Computed values

C19H18OS (P-1)
functional: DFT-HSE06
computed smallest direct gap: 3.16 eV
computed band gap with SOC: 3.10 eV

Ni5SnGe (P4/mmm)
functional: DFT-r2SCAN
Bader volume averaged over Ni sites: 12.2 Å³
Bader volume averaged over Sn sites: 15.1 Å³
Bader volume averaged over Ge sites: 13.6 Å³

AgMnAtO6 (P312)
functional: DFT-r2SCAN
shortest Mn–O bond length: 1.90 Å
shortest At–O bond length: 2.04 Å
shortest Ag–O bond length: 2.36 Å

Sr2Pt (C2/m)
functional: r2SCAN+rVV10
PDOS(EF) of strontium 4d orbitals per eV per atom of Sr: 0.42
PDOS(EF) of platinum 5d orbitals per eV per atom of Pt: 0.086

LaCrB4 (Pbam)
functional: DFT-r2SCAN
electric field gradient Vzz at La: 3.93 ×10²¹ V/m²
quadrupole asymmetry parameter for lanthanum: 0.62
modulus of the lanthanum nuclear quadrupole coupling e²Qq/h: 19.6 MHz
highest zero-field quadrupole resonance frequency of the La nuclei: 4.02 MHz
electric field gradient Vzz at Cr: 2.70 ×10²¹ V/m²
quadrupole asymmetry parameter for chromium: 0.19

BSeF (C2/m)
functional: r2SCAN+rVV10 shifted to the HSE06 gap
static index of refraction (electronic only): 2.06
electronic contribution to the dielectric constant: 4.23
real part of the complex refractive index at 589 nm: 2.12
birefringence Δn at long wavelengths: 0.403
birefringence Δn at 589 nm: 0.470
Abbe value: 23

K3PmTm2O6 (C2/m)
functional: DFT-r2SCAN
energy separation ΔE to the next valence band: 0.00 eV

CoNi (P-6m2)
functional: DFT-r2SCAN
Co 3d electron count per atom (filled states): 7.7
normalized first moment of the occupied Co 3d projected density of states about EF: -2.95 eV
Ni 3d electron count per atom (filled states): 8.8
normalized first moment of the occupied Ni 3d projected density of states about EF: -2.50 eV

NiPd2Zn (I4/mmm)
functional: DFT-r2SCAN
magnetic moment: 0.3 μB per atom

ZrPd8Ga2 (C2/m)
functional: DFT-r2SCAN
⟨ε2^inter⟩ (800–2500 nm): 43

Y2Rh3GaSi4 (P-4m2)
functional: DFT-r2SCAN
PDOS(EF) of yttrium 4d orbitals per eV per atom of Y: 0.54
PDOS(EF) of rhodium 4d orbitals per eV per atom of Rh: 0.40
PDOS(EF) of gallium 4s orbitals per eV per atom of Ga: 0.021
PDOS(EF) of gallium 4p orbitals per eV per atom of Ga: 0.18
PDOS(EF) of silicon 3p orbitals per eV per atom of Si: 0.28

LaMn2Si2B (P4/mmm)
functional: DFT-r2SCAN
elastic constant C11: 246 GPa
elastic constant C12: 46.1 GPa
elastic constant C13: 45.1 GPa
elastic constant C33: 230 GPa
elastic constant C44: 81.1 GPa
elastic constant C66: 82.8 GPa

Mn(PO4)F (P-1)
functional: r2SCAN+U
elastic constant C11: 159 GPa
elastic constant C12: 18.2 GPa
elastic constant C13: 37.1 GPa
elastic constant C22: 200 GPa
elastic constant C23: 55.3 GPa
elastic constant C33: 182 GPa

WMo2Fe (Cmmm)
functional: DFT-r2SCAN
PDOS(EF) of tungsten 5d orbitals per eV per atom of W: 0.30
PDOS(EF) of molybdenum 4d orbitals per eV per atom of Mo: 0.51
PDOS(EF) of iron 3d orbitals per eV per atom of Fe: 0.42

Zr2Pt2GaSb (I-42d)
functional: DFT-r2SCAN
dE_g/dP: 11.7 meV/GPa
computed band gap volume deformation potential: -1.71 eV
computed volume deformation potential of the minimum direct band gap: -1.71 eV
bulk modulus −V(∂P/∂V): 146 GPa

Sr2Pt3O8 (C2/m)
functional: DFT-r2SCAN
elastic constant C46: -2.2 GPa

ScRh3B2 (P6/mmm)
functional: DFT-r2SCAN
hyperbolic window width: 0.00 eV
⟨ε2^inter⟩ (800–2500 nm): 26

Rb2Tl3I5 (C2/m)
functional: r2SCAN+rVV10
electric field gradient Vzz at Rb: -0.34 ×10²¹ V/m²
quadrupole asymmetry parameter for rubidium: 0.73
modulus of the rubidium nuclear quadrupole coupling e²Qq/h: 1.10 MHz
highest zero-field quadrupole resonance frequency of the Rb nuclei: 0.598 MHz

La3YSb2 (Ibam)
functional: r2SCAN+rVV10
magnetization: 0.085 T
spin polarization at the Fermi level: -7 %

RbSb2O4(PO4) (C2/c)
functional: r2SCAN+SOC
spin splitting of the valence band: 0.00 meV
valence-band spin-splitting constant: 0.00 eV Å
spin splitting of the conduction band: 0.00 meV
spin-splitting coefficient α for conduction electrons: 0.00 eV Å

CuSnSbTe3 (P21/m)
functional: r2SCAN+rVV10
heat of formation: -0.1 eV atom⁻¹

KNa3F4 (Cmmm)
functional: DFT-r2SCAN
computed Eg: 6.9 eV

Y3AuO6 (P-1)
functional: DFT-HSE06
computed smallest direct gap: 3.66 eV
computed band gap with SOC: 3.62 eV
computed min. direct gap (incl. SOC): 3.70 eV

Pd4CuAl5 (P4/mmm)
functional: DFT-r2SCAN
PDOS(EF) of palladium 4d orbitals per eV per atom of Pd: 0.17
PDOS(EF) of copper 3d orbitals per eV per atom of Cu: 0.065
PDOS(EF) of aluminum 3p orbitals per eV per atom of Al: 0.26

CaPdZnSi2 (I-4m2)
functional: DFT-r2SCAN
elastic constant C11: 171 GPa
elastic constant C12: 45.0 GPa
elastic constant C13: 71.7 GPa
elastic constant C33: 193 GPa
elastic constant C44: 60.4 GPa
elastic constant C66: 38.6 GPa

K2PdCl4F2 (I4/mmm)
functional: r2SCAN+SOC
spin splitting of the valence band: 0.00 meV
valence-band spin-splitting constant: 0.00 eV Å
spin splitting of the conduction band: 0.00 meV
spin-splitting coefficient α for conduction electrons: 0.00 eV Å

Ag2ZrTe3 (C2/m)
functional: r2SCAN+rVV10
avg. Bader charge (Ag): 0.05 e
avg. Bader charge (Zr): 1.75 e
avg. Bader charge (Te): -0.62 e

TlPbGeCl5 (C2/c)
functional: r2SCAN+rVV10
Tl 6s electron count per atom (filled states): 2.0
band center ε_6s − E_VBM of occupied Tl states: -3.22 eV
Tl 6p electron count per atom (filled states): 0.7
Pb 6s electron count per atom (filled states): 2.0
band center ε_6s − E_VBM of occupied Pb states: -6.35 eV
Pb 6p electron count per atom (filled states): 1.2

CoRh2InB (P4/mmm)
functional: DFT-r2SCAN
imaginary part of the interband dielectric function at 3 eV: 11
imaginary part of the interband dielectric function at 5 eV: 7.8

Ba2SrPt4Sb3 (P-4m2)
functional: r2SCAN+rVV10
⟨ε2^inter⟩ (800–2500 nm): 20

Si (Pbam)
functional: DFT-r2SCAN
first-neighbor distance r(Si–Si): 2.32 Å

Sr4In3 (R-3)
functional: DFT-r2SCAN
elastic constant C15: 4.9 GPa